Calculated properties

| Crystal | Symmetry | System | Theory | Remark | Result |
|---|---|---|---|---|---|
| CuO | P4_2/mmc | - | DFT (r2SCAN) | - | density of states within about 0.2 eV of the Fermi energy 0.555 states/eV per atom; Fermi-surface average of vF 2.946 10⁵ m/s; direction-averaged Drude plasma frequency 3.669 eV; basal-plane Drude plasma energy ħω_p 3.048 eV; Drude ħω_p (c-axis component) 4.670 eV; directionally averaged resistivity–mean free path product 12.09 10⁻¹⁶ Ω m² |
| Ti2VCN2 | I4/mmm | - | DFT (PBEsol) | - | density of states within about 0.2 eV of the Fermi energy 0.401 states/eV per atom; GH 202.5 GPa; VRH-averaged elastic modulus E 496.5 GPa; C11 596.9 GPa; C12 228.2 GPa; C13 124.0 GPa |
| TaNi6In | P4/mmm | - | DFT-LDA | - | density of states within about 0.2 eV of the Fermi energy 0.177 states/eV per atom |
| Sr2CaInN3 | P4/mmm | - | rSCAN | - | density of states within about 0.2 eV of the Fermi energy 0.227 states/eV per atom |
| Ti4Ir | I4/m | - | DFT (r2SCAN) | - | density of states within about 0.2 eV of the Fermi energy 1.225 states/eV per atom |
| Zr2SSeTe2 | P3m1 | -0.5% uniaxial strain along [11-20] | HSE06+D3(BJ) | - | density of states within about 0.2 eV of the Fermi energy 0.121 states/eV per atom; E_strained − E_unstrained 0.179 meV per atom; σ (uniaxial, tension positive) -0.475 GPa |
| LiMoCl6 | R-3 | - | DFT (r2SCAN) | - | density of states within about 0.2 eV of the Fermi energy 0.553 states/eV per atom; spin polarization near the Fermi level 100 %; maximum local spin moment 0.859 μB |
| ordered Si2.5Ge1.5C | R3m | at 4 GPa | r²SCAN+SOC | - | density of states within about 0.2 eV of the Fermi energy 0.118 states/eV per atom |
| Mg6ZnGa | I4/mmm | - | vdW-DF-cx | - | density of states within about 0.2 eV of the Fermi energy 0.374 states/eV per atom |
| CdLa3O | Pm-3m | +2% uniaxial strain along [110] | DFT (r2SCAN) | doubtful | density of states within about 0.2 eV of the Fermi energy 0.633 states/eV per atom |
| Hf3ZrSn2 | P-4m2 | -1.5% biaxial strain in the (001) plane | hybrid DFT (HSE06) | - | density of states within about 0.2 eV of the Fermi energy 0.540 states/eV per atom; E_strained − E_unstrained 3.602 meV per atom; mean in-plane stress σ∥ (positive = tensile) -2.088 GPa |
| Ti2NiAu | P4mm | -1.2% biaxial strain in the (100) plane | DFT (PBEsol) | - | density of states within about 0.2 eV of the Fermi energy 0.779 states/eV per atom; Fermi-surface average of vF 2.853 10⁵ m/s; E_strained − E_unstrained 2.492 meV per atom; mean in-plane stress σ∥ (positive = tensile) -2.131 GPa |
| HfZrPd4 | F-43m | - | TM | - | density of states within about 0.2 eV of the Fermi energy 0.928 states/eV per atom |
| ScLa2Y | P4/mmm | - | HSEsol | - | density of states within about 0.2 eV of the Fermi energy 0.881 states/eV per atom; Fermi-surface average of vF 4.437 10⁵ m/s |
| CdZr2N | R-3m | - | HISS | - | density of states within about 0.2 eV of the Fermi energy 0.321 states/eV per atom; Fermi-surface average of vF 5.596 10⁵ m/s |
| VRuFe4 | F-43m | - | TPSS | doubtful | density of states within about 0.2 eV of the Fermi energy 1.308 states/eV per atom; spin polarization near the Fermi level -21.60 %; maximum local spin moment 2.006 μB |